Calculations on an adlayer of Me-amd on Al-terminated θ-CuAl2(001) (1.46 nm² cell, Me-amd: N,N'-dimethylacetamidinate) with r2SCAN+rVV10//rev-vdW-DF2 (remark: not checked against measurements) yield a mean formation energy per adsorbate at 0.7 per nm², referenced to CH4(g), NH3(g) and H2(g) of 2.89 eV, a mean formation energy per adsorbate at 1.4 per nm², referenced to CH4(g), NH3(g) and H2(g) of 2.90 eV, a mean formation energy per adsorbate at 2.1 per nm², referenced to CH4(g), NH3(g) and H2(g) of 2.94 eV, a mean formation energy per adsorbate at 2.7 per nm², referenced to CH4(g), NH3(g) and H2(g) of 3.08 eV and a mean formation energy per adsorbate at 3.4 per nm², referenced to CH4(g), NH3(g) and H2(g) of 3.27 eV.
With r²SCAN, we obtain for Al in an interstitial position in boron carbide (space group Cm) (remark: the spin is unsure; a lower state may be missing) a N_unpaired (q = +3) of 0.0, a N_unpaired (q = +2) of 1, a N_unpaired (q = +1) of 0.0, a N_unpaired (q = -1) of 0.0, a N_unpaired (q = -2) of 1 and an Al site-projected magnetic moment inside the PAW augmentation sphere, defect charge +2 of 0.00 μB.